Computed values

Crystal & Space group & System & Theory & Remark & Result \\
\hline
InGaSSe & R3m & [11-20] axis strained uniaxially by -1.5% & r2SCAN+rVV10 & - & directional harmonic mean hole mass ⟨1/m$_h$*⟩⁻¹ 0.337 m₀ \\
ScTaS$_2$ & P-3m1 & - & DFT (PBE) & - & elastic tensor component C$_{13}$ 98.87 GPa; elastic tensor component C$_{33}$ 277.6 GPa; elastic tensor component C$_{44}$ 142.6 GPa; ν (Hill average) 0.251; polycrystalline longitudinal elastic wave velocity v$_l$ 5.890 km s⁻¹; polycrystalline transverse sound velocity 3.396 km s⁻¹ \\
MgZnO$_2$ & R-3m & (0001) in-plane biaxial strain of -2.4% & rigid-ion Morse (force field) & - & atomic volume 9.0 A^3/atom \\
AuCuSnBi & P3m1 & - & DFT (PBEsol) & - & atomic volume 21.7 A^3/atom \\
Cu$_6$ZnGe & P-6m2 & [0001] axis strained uniaxially by -1% & DFT (PBEsol) & - & a 5.162 Å; lattice constant c 4.140 Å; density 9.026 g/cm^3; average nearest-neighbor distance ⟨d$_{NN}$⟩ 2.547 Å; shortest bond length from Ge to its first coordination sphere 2.560 Å; d$_{max}$ from Ge to its first coordination shell 2.581 Å \\
TaVC$_2$ & P4/mmm & same cell size and shape as TaNbC$_2$ & r2SCAN meta-GGA & - & elastic tensor component C$_{13}$ 102.1 GPa; elastic tensor component C$_{33}$ 435.5 GPa; elastic tensor component C$_{44}$ 170.6 GPa; ν (Hill average) 0.186; polycrystalline longitudinal elastic wave velocity v$_l$ 6.838 km s⁻¹; polycrystalline transverse sound velocity 4.248 km s⁻¹ \\
LaCu$_2$Ge$_2$ & I4/mmm & - & DFT (PBE) & - & formation enthalpy -0.53 eV atom⁻¹ \\
InSbSeTe$_2$ & Cm & - & DFT (PBEsol) & - & density 6.369 g/cm^3; average nearest-neighbor distance ⟨d$_{NN}$⟩ 2.787 Å; a 19.52 Å; lattice constant b 4.252 Å; lattice constant c 7.186 Å; lattice angle β of the conventional cell 93.69 ° \\
Sr$_2$FeOsO$_6$ & P4/mmm & - & PET-OMat-S (machine-learned potential) & - & VRH shear modulus G 72.55 GPa; VRH Young's modulus 187.7 GPa; elastic tensor component C$_{11}$ 246.2 GPa; elastic tensor component C$_{12}$ 100.2 GPa; elastic tensor component C$_{13}$ 104.4 GPa; elastic tensor component C$_{33}$ 253.9 GPa \\
Ge2SbAsSe5 & P3m1 & - & DFT (PBE) & doubtful: the gap is so narrow that the bands may be inverted & directional harmonic mean hole mass ⟨1/m$_h$*⟩⁻¹ 0.169 m₀ \\
In$_2$AlNAs$_2$ & Imm2 & - & DFT (PBEsol) & - & density of states N(E) averaged over approximately E$_F$ ± 0.2 eV 0.093 states/eV per atom \\
CdMg$_2$ZnO$_4$ & Amm2 & (001) in-plane biaxial strain of +2.4% & DFT (PBEsol) & - & calculated bandgap 1.41 eV \\